formula; space group; theory; remark; formation energy per atom [eV atom⁻¹]
Ta2InC; R3m, no. 160; PBEsol; -; -0.5
CuSnSb; Pmn21, no. 31; r²SCAN+rVV10; -; 0.1
MoRuGe; P-6m2, no. 187; HSE06; -; -0.2
HfSiC2; P63mc, no. 186; r²SCAN+rVV10; doubtful: it includes the strain energy of another functional's geometry; -0.2
NiAg4Al5; P4/mmm, no. 123; LDA; doubtful: it includes the strain energy of another functional's geometry; -0.2
Nb2Ru5Ir; Amm2; HSE06; -; -0.3
Zr2TaRu6Al3; Cmmm, no. 65; AM05; doubtful: it includes the strain energy of another functional's geometry; -0.6
Ti4GaSiC2; P-6m2, no. 187; rSCAN; doubtful: it includes the strain energy of another functional's geometry; -0.9
B4AlSb3As2; Imm2, no. 44; PBEsol; -; 0.3
PtCu2Al; P4/mmm, no. 123; rVV10+SOC; doubtful: it includes the strain energy of another functional's geometry; -0.4
CaSnAs2; I-42d; LDA; -; -0.5
MgCd5S4Se2; Cm, no. 8; PET-OMat-S (machine-learned potential); -; -0.8
BaIr2Pd; R3m; HSE06; -; -0.2
RuAg3; P-6m2; HSE06; doubtful: it includes the strain energy of another functional's geometry; 0.3
Nb2IrZn; P4/mmm, no. 123; PBEsol; -; -0.3
MgAl2Se4; P-42m, no. 111; LDA; doubtful: it includes the strain energy of another functional's geometry; -0.9